Calculated properties

a-InZnO (In:Zn = 1:2), O atom (bonded to 4 Zn; 3.71 Å from the defect) at an O vacancy holding two H (charge +2; as one H on metal and a hydroxyl; the missing O was bonded to 2 In and 1 Zn; nearest metals Zn at 1.9 Å, In at 2.0 Å, In at 2.0 Å, In at 3.2 Å and Zn at 3.9 Å) | r2SCAN (remark: not checked against measurements; a learned potential made the glass; without the cell's charged background, about 0.2 eV higher per unit of positive charge; with the core hole its sign may differ) | O 1s binding energy shift in the initial-state approximation, relative to the O mean in the pristine film: 0.14 eV | O 1s binding energy shift without final-state effects, relative to the same atom in the absence of the defect: 0.04 eV
amorphous In-Ga-Zn-O (In:Ga:Zn = 2:3:1), O atom (bonded to 2 Ga and 1 Zn; 3.09 Å from the defect) at an O vacancy (charge +2; the missing O was bonded to 1 In and 2 Ga; nearest metals Ga at 2.0 Å, In at 2.0 Å, Ga at 3.0 Å, Ga at 3.1 Å and Ga at 3.5 Å) | r2SCAN (remark: not checked against measurements; a learned potential made the glass; without the cell's charged background, about 0.2 eV higher per unit of positive charge; with the core hole its sign may differ) | O 1s binding energy shift in the initial-state approximation, relative to the O mean in the pristine film: 0.36 eV | O 1s binding energy shift without final-state effects, relative to the same atom in the absence of the defect: 0.07 eV